compound, space group, case, functional, remark, result
ordered Hf₀.₅Zr₀.₅O₂, "P1̄, No. 2", "interstitial Cr (Crᵢ), an ordered alloy, with the pure elements as reservoirs", r²SCAN with HSE06 band edges, a lower state may be missing; not checked against measurements, "formation energy with the Fermi level at midgap 0.99 eV; energetically most favorable charge state, Fermi level halfway between VBM and CBM 2 e"
sphalerite-type CdTe, -, "substitutional Ru impurity at the Cd site (Ru_Cd), with the pure elements as reservoirs", HSE06 hybrid DFT, a hybrid suits this metal reservoir poorly; not checked against measurements, "formation energy with the Fermi level at midgap 2.57 eV; energetically most favorable charge state, Fermi level halfway between VBM and CBM 0.00 e; formation energy E_f of the defect with charge +2 for a Fermi level at the top of the valence band 1.94 eV; formation energy E_f of the defect with charge +1 for a Fermi level at the top of the valence band 2.09 eV; formation energy E_f of the defect with charge 0 for a Fermi level at the top of the valence band 2.57 eV; formation energy E_f of the defect with charge -1 for a Fermi level at the top of the valence band 3.56 eV"
rhombohedral Sb₂Te₃, "R3̄m, No. 166", "substitutional B impurity at the Te site (B_Te), on the 6c site with 3 Sb neighbours at a mean 3.00 Å, with the pure elements as reservoirs", HSE06 hybrid DFT, an unsure finite-size correction; not checked against measurements, "formation energy with the Fermi level at midgap 2.47 eV; energetically most favorable charge state, Fermi level halfway between VBM and CBM -1 e; formation energy E_f of the defect with charge -1 for a Fermi level at the top of the valence band 2.70 eV"
cubic ordered Ga₀.₂₅Al₀.₇₅P, "P4̄3m, No. 215", "interstitial F (Fᵢ), an ordered alloy, with the pure elements as reservoirs", r²SCAN with HSE06 band edges, a lower state may be missing; not checked against measurements, "formation energy with the Fermi level at midgap -2.57 eV; energetically most favorable charge state, Fermi level halfway between VBM and CBM -1 e"
cubic ordered In₀.₂₅Al₀.₇₅P, "P4̄3m, No. 215", "substitutional Pd impurity at the In site (Pd_In), an ordered alloy, with the pure elements as reservoirs", r²SCAN with HSE06 band edges, not checked against measurements, "formation energy with the Fermi level at midgap 2.06 eV; energetically most favorable charge state, Fermi level halfway between VBM and CBM -1 e"
stibnite Sb₂S₃, "Pnma, No. 62", "substitutional Sc impurity at the Sb site (Sc_Sb), on the 4c site with 5 S neighbours at a mean 2.70 Å, with the pure elements as reservoirs", rev-vdW-DF2 with HSE06 band edges, not checked against measurements, "formation energy with the Fermi level at midgap -3.66 eV; energetically most favorable charge state, Fermi level halfway between VBM and CBM 0.00 e"
alpha-NbO₂, "I4₁/a, No. 88", "interstitial Li (Liᵢ), with the pure elements as reservoirs", HSE06 hybrid DFT, a lower state may be missing; not checked against measurements, "formation energy with the Fermi level at midgap -1.07 eV; energetically most favorable charge state, Fermi level halfway between VBM and CBM 1 e; formation energy E_f of the defect with charge +1 for a Fermi level at the top of the valence band -1.82 eV; formation energy E_f of the defect with charge 0 for a Fermi level at the top of the valence band -0.49 eV"
o-HfO₂, "Pca2₁, No. 29", "interstitial Mn (Mnᵢ), with the pure elements as reservoirs", r²SCAN with HSE06 band edges, a lower state may be missing; not checked against measurements, "formation energy with the Fermi level at midgap 3.24 eV; energetically most favorable charge state, Fermi level halfway between VBM and CBM 2 e"